Task: estimate the r²SCAN result for phosphorus-doped P6₃mc GaN with 1.39% substitution on the nitrogen sublattice (6.1×10²⁰ dopant atoms/cm³) (periodic neutral impurities, r2SCAN lattice of the undoped host) (remark: not checked against measurements).
Answer: mean linear eigenstrain of the cell 0.288 %, Δc/c upon cell relaxation 0.319 %, lattice strain ε_⊥c for an unconstrained cell 0.272 %, linear lattice dilation per unit dopant density 4.71 Å³ and calculated shift in band-gap energy when only the dopants' lattice strain is included -0.059 eV

Task: estimate the r²SCAN result for C-doped AlSb (F-43m, 6.25% of Sb sites substituted, 1.1×10²¹ cm⁻³) (neutral dopant superlattice, r2SCAN+rVV10 cell parameters of the undoped host) (remark: not checked against measurements).
Answer: mean linear eigenstrain of the cell -1.762 %, linear lattice dilation per unit dopant density -16.46 Å³ and calculated shift in band-gap energy when only the dopants' lattice strain is included -0.073 eV

Q: What does r²SCAN give for AlP (space group F-43m) doped with 3.8×10²⁰ cm⁻³ Te occupying 1.56% of the P sublattice (periodic neutral impurities, r2SCAN lattice of the undoped host) (remark: not checked against measurements)?
A: The mean linear eigenstrain of the cell is 0.143 %, the linear lattice dilation per unit dopant density is 3.75 Å³ and the calculated shift in band-gap energy when only the dopants' lattice strain is included is 0.008 eV.

Q: What does r²SCAN give for Ge (Fd-3m) doped with 1.56 at.% substitutional Mg (6.8×10²⁰ cm⁻³) (periodic neutral impurities, r2SCAN lattice of the undoped host)?
A: The mean linear eigenstrain of the cell is 0.223 % and the linear lattice dilation per unit dopant density is 3.26 Å³.

Task: estimate the r²SCAN result for cubic SiC (3C, F-43m) with 6.25% of the carbon atoms replaced by lead (3.0×10²¹ cm⁻³) (periodic neutral impurities, r2SCAN lattice of the undoped host) (remark: not checked against measurements).
Answer: mean linear eigenstrain of the cell 2.570 %, linear lattice dilation per unit dopant density 8.50 Å³ and calculated shift in band-gap energy when only the dopants' lattice strain is included 0.050 eV

Task: estimate the r²SCAN result for GaP (space group F-43m) doped with 7.7×10²⁰ cm⁻³ Se occupying 3.12% of the P sublattice (periodic neutral impurities, r2SCAN lattice of the undoped host) (remark: not checked against measurements; rough, as the carriers share unlike valleys).
Answer: mean linear eigenstrain of the cell 0.139 %, linear lattice dilation per unit dopant density 1.80 Å³ and calculated shift in band-gap energy when only the dopants' lattice strain is included 0.007 eV

Q: What does r²SCAN give for Si3Ge (P-4m2) with S on 6.25% of the Ge sites (7.5×10²⁰ cm⁻³) (ordered alloy, periodic array of neutral dopants, at the undoped r2SCAN lattice) (remark: not checked against measurements)?
A: The mean linear eigenstrain of the cell is -0.082 %, the Δc/c upon cell relaxation is 0.084 %, the lattice strain ε_⊥c for an unconstrained cell is -0.165 %, the linear lattice dilation per unit dopant density is -1.08 Å³ and the calculated shift in band-gap energy when only the dopants' lattice strain is included is -0.018 eV.

Q: What does r²SCAN give for Ia-3 In₂O₃ with 9.5×10²⁰ Se atoms/cm³ occupying 2.08% of the O positions (periodic neutral impurities, r2SCAN lattice of the undoped host) (remark: not checked against measurements)?
A: The mean linear eigenstrain of the cell is 0.580 %, the linear lattice dilation per unit dopant density is 6.08 Å³ and the calculated shift in band-gap energy when only the dopants' lattice strain is included is -0.099 eV.

Task: estimate the r2SCAN+rVV10 result for HfS2 (P-3m1) with Ta on 2.08% of the Hf sites (3.1×10²⁰ cm⁻³) (bulk layered crystal, periodic array of neutral dopants, at the undoped r2SCAN+rVV10 lattice) (remark: not checked against measurements).
Answer: mean linear eigenstrain of the cell -0.102 %, Δc/c upon cell relaxation 0.015 %, lattice strain ε_⊥c for an unconstrained cell -0.160 %, linear lattice dilation per unit dopant density -3.27 Å³ and calculated shift in band-gap energy when only the dopants' lattice strain is included -0.010 eV

Task: estimate the r²SCAN result for V-substituted Ge (Fd-3m, dopant site fraction 3.12%, dopant density 1.4×10²¹ cm⁻³) (periodic neutral impurities, r2SCAN lattice of the undoped host).
Answer: mean linear eigenstrain of the cell 0.207 % and linear lattice dilation per unit dopant density 1.52 Å³

Task: estimate the r²SCAN result for Ia-3 In₂O₃ with 4.8×10²⁰ H atoms/cm³ occupying 1.04% of the O positions (periodic neutral impurities, r2SCAN lattice of the undoped host) (remark: not checked against measurements).
Answer: mean linear eigenstrain of the cell 0.087 %, linear lattice dilation per unit dopant density 1.83 Å³ and calculated shift in band-gap energy when only the dopants' lattice strain is included -0.015 eV

Q: What does r²SCAN give for substitutionally W-doped MgZnO₂ (Pmc21), W_Mg on 3.12% of the Mg sites, 6.6×10²⁰ cm⁻³ (ordered alloy, periodic array of neutral dopants, at the undoped r2SCAN lattice, site symmetry m) (remark: not checked against measurements; another form is close in energy, and other methods may prefer it)?
A: The mean linear eigenstrain of the cell is 0.253 %, the a-axis strain for a fully relaxed cell is 0.236 %, the b-axis strain for a fully relaxed cell is 0.161 %, the Δc/c upon cell relaxation is 0.363 %, the linear lattice dilation per unit dopant density is 3.83 Å³ and the calculated shift in band-gap energy when only the dopants' lattice strain is included is -0.025 eV.